[GGA-PBEsol] BaSeS in Cc, no. 9: average volume per atom = 30.1 A^3/atom
[MACE-MPA-0 (machine-learned potential)] Nb2CrW2 in C2/m, no. 12: average volume per atom = 16.0 A^3/atom
[v2-sregTM] In2BSb3 in I-4m2, no. 119, bismuth-for-antimony substitution (next to 2 B), site fraction 1/15: N(E) within ~0.4 eV of EF = 0.161 states/eV per atom
[r²SCAN] IrCo2Ni(11-20) surface in P-6m2, no. 187, d_slab = 5.2 Å: magnetic moment = 1.42 μB/atom
[GGA-PBEsol] Cd4HgSSe4 in Imm2, no. 44: Debye temperature from elastic constants = 178.2 K
[HSE] FeRhS4(0 1 0) surface in P2_1/c, no. 14, d_slab = 11.0 Å (remark: doubtful): EA = 4.70 eV
[PET-OMat-S (machine-learned potential)] CoMg3Zn5 in P-62m: ΔHf = -0.06 eV per atom
[optPBE-vdW] CrPd5Au6(0 0 1) surface in Immm, no. 71, d_slab = 17.9 Å (remark: not the ground state): work function φ = 5.40 eV
[AM05] Pd3AgCuAu3In4 in P3m1, no. 156: N(E) within ~0.4 eV of EF = 0.324 states/eV per atom
[GGA-PBEsol] cubic Hf3N4 in I-43d, Ir substituting for Hf, 1 in 12 (remark: doubtful: the moment doesn't fit the electron count, so bands are partly filled on this k-mesh): total spin moment per cell = 0.791 μ_B, maximum site-projected spin moment = 0.278 μ_B
[r²SCAN] HfAlC2(1 1 0) surface in P4/mmm, no. 123, d_slab = 11.3 Å: surface formation energy = 1.33 J/m²
[rVV10] SnPtS2Se2 in Cm, no. 8, two-dimensional crystal, 1-layer slab: cleavage energy Ecl = 0.41 J/m²